Simulation summary

* tetragonal Sc5Ru4Au in P4/mmm, (1 1 0) slab, thickness t = 9.1 Å: LDA (remark: doubtful: it includes the strain energy of another functional's geometry) surface energy 2.2 J/m2
* AgSn in P63/mmc: WC electronic density of states near the Fermi level (within about 0.4 eV) 0.368 states/eV per atom
* tetragonal Co3Si in I4/mmm, (1 0 0) slab, thickness t = 7.1 Å: PBEsol work function Φ 4.9 eV
* PdP2S6 in C2, sheet, 2 layers: rVV10 cleavage energy E_cl 0.3 J/m2
* tetragonal ZrAg2In in P4mm: PBEsol volume 19 Å3/atom
* rhombohedral AgNCO in R-3, cobalt at the silver position (Co_Ag), 16.7% Co-doped: PBEsol total magnetic moment per cell 2 μ_B, max. atomic spin moment m_s 1.681 μ_B
* tetragonal LaPt3Sn in P4mm, neutral platinum vacancy (V_Pt) (10-fold site), pure-element reservoirs, 30-atom supercell: PET-OMat-S (machine-learned potential) E_form 1.3 eV
* ScCoTiSi2 in C2/m, (010) surface, 7.7 Å film: HSE03 calculated VBM–CBM gap 0.0 eV